transition-state theory on r2SCAN+rVV10 gives the reaction 2 PC8H18O3* → P2C16H34O5* + H2O* at a full inhibitor layer of octylphosphonic acid (bound by OctPO3H2 → PC8H18O3* + ½ H2; 5.7 per nm²) on bare Ru(0001) slab (A = 1.57 nm² per cell) (remark: this method missed its lab check on layers' densities and losses; the reference surface relaxed to a lower form; with estimated vibrations) a Arrhenius activation energy of the forward reaction (250 °C) of 2.00 eV, a log10 of the prefactor of the forward reaction in s⁻¹ (250 °C) of 13.7, a log10 of the rate constant of the forward reaction in s⁻¹ (250 °C) of -5.6 and a log10 of the forward rate per site in s⁻¹, ignoring the reverse reaction (250 °C) of -5.6.